{"compound": "ordered Si0.5Sn0.5", "space_group": "Pmma, orthorhombic", "method": "DFT (PBE)", "volume [Å³/atom]": 27.6}
{"compound": "Hf5ZrN6", "space_group": "P2/m, monoclinic", "system": "neutral N_i, pure-element reservoirs, 24-atom supercell", "method": "DFT (LDA)", "remark": "doubtful: it includes the strain energy of another functional's geometry", "defect formation energy [eV]": 2.11}
{"compound": "ordered W0.5Mo0.5Te2", "space_group": "P-6m2, hexagonal", "system": "I_Te (next to 3 W), 1-in-16 doping, with +1% equibiaxial strain parallel to (0001)", "method": "DFT (LDA)", "calculated gap between filled and empty levels [eV]": 0.000}
{"compound": "SiC", "space_group": "I-4m2", "system": "neutral C vacancy, under +1% of biaxial strain in the (001) plane, 32-atom cell", "method": "HSE06+D3(BJ)", "calculated widest gap near the Fermi level [eV]": 1.521, "calculated gap between filled and empty levels [eV]": 0.000, "net spin moment of the cell [μB]": 1.992, "largest spin moment on one atom [μB]": 0.115, "measured": "undoped SiC (4H, P63mc): band gap 3.26 eV (300 K)"}
{"compound": "Ca2Pt3O8", "space_group": "R-3m, rhombohedral", "system": "neutral Cu_i, pure-element reservoirs, 26-atom supercell", "method": "PET-OMat-S (machine-learned potential)", "defect formation energy [eV]": 1.45}
{"compound": "ordered Ba0.5Sr0.5TaO3", "space_group": "P4/mmm, tetragonal", "system": "neutral V_Ta, pure-element reservoirs, 30-atom supercell", "method": "DFT (PBEsol)", "defect formation energy [eV]": 1.13}
{"compound": "Y2PN", "space_group": "P4/mmm, tetragonal", "method": "DFT (LDA)", "elastic Debye temperature [K]": 515.2}
{"compound": "CaHgGeSb2", "space_group": "P-6m2", "system": "Sc substituting for Ca, 25% Sc", "method": "DFT (r2SCAN)", "lattice constant a [Å]": 4.327, "lattice constant c [Å]": 18.81, "mean distance from the doped site to its 12 nearest neighbours [Å]": 3.536, "change in volume per atom [%]": -0.811}
{"compound": "rock-salt SnSe", "system": "(110) face, 10.5 Å thick", "method": "LAK", "work function [eV]": 3.94, "measured": "SnSe (Pnma): work function 3.9 eV"}
{"compound": "B2PN", "space_group": "P4/mmm, tetragonal", "method": "DFT (r2SCAN)", "density of states within about 0.4 eV of the Fermi level [states/eV per atom]": 0.311}
{"compound": "GeSe2", "system": "(110) film, ≈7 Å thick, Se → S substitution at the outermost Se sites", "method": "hybrid DFT (HSE06)", "calculated band gap [eV]": 0.00}
{"compound": "Si6Ge5Sn", "space_group": "P3m1, trigonal", "method": "DFT (r2SCAN)", "density of states within about 0.4 eV of the Fermi level [states/eV per atom]": 0.059}